First-principles data

| compound | space group | case | functional | result |
|---|---|---|---|---|
| Zr2Rh2N | P-3m1 | (01-12) surface | DFT (r2SCAN) | surface energy γ 1.4 J/m² |
| Al₈SnO₁₄ | C2/m | - | DFT (r2SCAN) | volume 10 Å³/atom |
| Sr₃AlN₃ | P6₃/m | - | r2SCAN+rVV10 | formation enthalpy -1.0 eV/atom |
| SrGeN₂ | P2₁2₁2₁ | - | DFT (PBEsol) | shallow-donor binding energy in the hydrogenic effective-mass approximation 22.64 meV; donor Bohr radius 22.3 Å; effective static dielectric constant seen by a point charge 14.2 |